Simulation summary

scalar-relativistic r2SCAN run on neon–lanthanum neutral-atom pair in isolation, Ne → La (at rest), vs. E_lab, classical scattering on the repulsive part of V(r), lowest state found (remark: not checked against measurements) finished: nuclear stopping cross section (at 115 eV) = 88.4 eV Å², nuclear stopping cross section (at 344 eV) = 159 eV Å², nuclear stopping cross section (at 1145 eV) = 269 eV Å², nuclear stopping cross section (at 3436 eV) = 378 eV Å²
GGA-PBEsol run on Mo (space group Im-3m), Ag on Mo's site at the 1/2⟨111⟩ 71° mixed dislocation, Burgers vector 1/2⟨111⟩, line along ⟨111⟩, glide plane (110), one defect per 8.1 Å of line finished: distance from Ag to its nearest atom (in the bulk) = 2.76 Å, Löwdin charge of Ag (in the bulk) = 0.55 e
DD-RSH-CAM run on beta-silicon nitride, Li substituting for Si finished: zero phonon line (electron capture at charge -2) = 3.84 eV, relaxation energy (electron capture at charge -2) = 1.01 eV, mean phonon energy (electron capture at charge -2) = 98 meV, lower bound on the Huang Rhys factor (electron capture at charge -2) = 10.3, classical barrier to nonradiative capture (electron capture at charge -2) = 1.99 eV, emission peak if radiative (electron capture at charge -2) = 2.83 eV
r2SCAN ΔSCF run on IGZO (InGaZnO4) (space group P2/m), Zn–H defect pair (Zn_Ga–H_i), Ga and Zn ordered in rows, charge 0, atom: O with 1 H at 0.97 Å and 3 Zn at 2.00 to 2.10 Å, 1.0 Å from the defect (remark: such values missed their lab check) finished: core-level O 1s binding-energy shift (relative to the same site in the perfect crystal) = 1.36 eV, core-level O 1s binding-energy shift (relative to the mean over O's sites in the perfect crystal) = 1.43 eV, initial-state part of the O 1s shift (relative to the same site in the perfect crystal) = 0.76 eV, final-state (screening) part of the O 1s shift (relative to the same site in the perfect crystal) = 0.60 eV
HSE06 (partly with r2SCAN force constants) + T-matrix and Boltzmann transport run on α-aluminum oxide, Sn substituting for Al, charge state -1, free-carrier scattering neglected, defect concentration 1 × 10²⁰ cm⁻³ (remark: the same calculation in r2SCAN missed its lab check on dopants that give free carriers) finished: mean phonon-defect scattering rate from the mass change alone (2 THz) = 1.2 ns⁻¹, mean phonon-defect scattering rate from the mass change alone (3 THz) = 11 ns⁻¹, mean phonon-defect scattering rate from the mass change alone (4 THz) = 99 ns⁻¹, mean phonon-defect scattering rate from the mass change alone (6 THz) = 140 ns⁻¹, mean phonon-defect scattering rate from the mass change alone (8 THz) = 76 ns⁻¹, mean phonon-defect scattering rate from the mass change alone (12 THz) = 41 ns⁻¹
r2SCAN-D4//ωB97X-D3(BJ) run on the gas-phase dissociative ionization e⁻ + CuCl(C2Me2) → Cu(C2Me2) + Cl⁺ + 2 e⁻, C2Me2: 2-butyne (remark: not checked against measurements) finished: thermochemical threshold energy at 0 K = 18.20 eV
HSE06 run on wurtzite GaN with Dy on 25% of the cation sites, stress-free, one quasi-random Ga36Dy12N48 cell (remark: not checked against measurements) finished: electromechanical coupling kt² = 7.0 %
r²SCAN run on wurtzite AlN with Ca on 12.5% of the cation sites and Ti on 12.5% of the cation sites, stress-free, one quasi-random Al36Ca6Ti6N48 cell finished: static permittivity perpendicular to c (at fixed strain) = 9.67, static permittivity along c (at fixed strain) = 11.64
PBEsol at r2SCAN's lattice run on HZO (HfZrO4) (space group Pc), C–H defect pair (C_O–H_i), polar orthorhombic phase, Hf and Zr in alternate (001) planes, charge +1, at a 3-fold site of O, C1 symmetry, local vibrational mode: the 2nd highest of 4, a bend or wag of H across its bond to C (remark: the structure may be metastable in r2SCAN) finished: harmonic wavenumber = 1187 cm-1
transition-state theory on RPBE with PBEsol's prefactor run on single Mo adatom on 1 ML pseudomorphic Ru/Rh(111) (remark: not checked against measurements; the added element's arrangement is assumed) finished: rate per path of hopping in the easiest direction (25 °C) = 55000 s⁻¹, rate per path of hopping in the easiest direction (100 °C) = 1.9e+06 s⁻¹, rate per path of hopping in the easiest direction (250 °C) = 1.1e+08 s⁻¹, rate per path of hopping in the easiest direction (400 °C) = 1e+09 s⁻¹
LAK + Landauer transport run on W-terminated WC-type WC(0001) / fcc Cu(111) junction, layers listed bottom to top, 3:4 commensurate supercell, up to 0.1% strain, close-packed directions misaligned by 30° between successive crystals (remark: the same calculation in r2SCAN missed its lab check on sharp joins of pure metals; an idealized interface; sensitive to the cell, as the crystal has few channels) finished: specific resistance = 30.0 fΩ m², mean electron reflection probability (incident from the lower WC) = 83.8 %, mean electron reflection probability (incident from the upper Cu) = 97.3 %, Landauer conductance per area = 0.03014 ×10¹⁵ S/m²
HSE06 run on polar-oriented Al0.25Ga0.75N with Si3N4 overlayers, Al atom (bonded to 3 N at 1.84 Å; 0.0 Å from the defect's centre; 1.2 Å into the Al0.25Ga0.75N from the interface at the metal face (0001) of Al0.25Ga0.75N) at an Al dangling bond (backed by three N) (charge +1; 1.2 Å into the Al0.25Ga0.75N from the interface at the metal face (0001) of Al0.25Ga0.75N) in a stack (remark: one small model of the interface) finished: intrinsic-atomic-orbital (IAO) charge of Al (ground state) = 1.14 e